Interstitial H (charge -1; 3.8 Å into the amorphous SiO2 from the interface; nearest its centre are H at 0.0 Å, Si at 1.5 Å and O at 2.2 Å) in a stack of Si(001) with an overlayer of SiO2 (model 2) was studied in PBEsol on HSE06 geometries (remark: atoms' shifts narrowly missed their lab check; one small model of the interface), where its defect-induced ΔEB(O 1s) (initial state, one atom 3.6 Å from the defect center, higher of 2 distinct values there) equals -0.45 eV, its initial-state Si 2p BE with the defect minus that without it, for one atom 3.6 Å from the defect center equals -0.48 eV, its initial-state O 1s BE with the defect minus that without it, for one atom 3.7 Å from the defect center equals -0.87 eV and its initial-state Si 2p BE with the defect minus that without it, for one atom 3.9 Å from the defect center equals -0.47 eV.